Calculated properties

## Co-Ag-Cu compound Co₂Ag₃Cu [No. 156]
BEEF-vdW results
net magnetic moment: 0.56 μB per atom

## Pu-Rh-In compound Pu₂Rh₂In [No. 127], (1 0 0)-oriented surface, 11.1 Å film
DFT-LDA results
net magnetic moment: 1.99 μB per atom

## Fe-Pd-Pt compound FePd₂Pt₂ [No. 8]
r²SCAN+rVV10 results
net magnetic moment: 0.94 μB per atom

## TiVO4 [Imm2], (010) surface, 3.8 Å film
HSEsol results
remark: doubtful
net magnetic moment: 0.17 μB per atom

## MnIrCl₆ (manganese iridium chloride) [No. 5], 2D sheet, 2 layers
rev-vdW-DF2 results
net magnetic moment: 0.50 μB per atom

## W-Fe-Pt compound WFePt₂ [No. 139]
vdW-DF-C09 results
net magnetic moment: 0.50 μB per atom

## alpha-Sr₂VO₄, (1 0 0)-oriented surface, 9.4 Å film
r²SCAN+rVV10 results
net magnetic moment: 0.14 μB per atom

## Mn-Fe-Sn compound MnFeSn₄ [No. 97]
HISS results
net magnetic moment: 0.94 μB per atom

## L12 CrNi₃ [No. 221]
AM05 results
net magnetic moment: 0.54 μB per atom

## Eu-Hg compound EuHg₃, (0001)-oriented film, about 8 Å thick, with Cd for the outermost Eu
r2SCAN meta-GGA results
net magnetic moment: 0.67 μB per atom

## V-W-Ru compound V₄WRu, (110)-oriented film, about 8 Å thick, with Rh for the outermost Ru
DFT (PBEsol) results
net magnetic moment: 0.06 μB per atom

## L12 Mn₃Sb [No. 221]
r²SCAN+rVV10 results
net magnetic moment: 2.79 μB per atom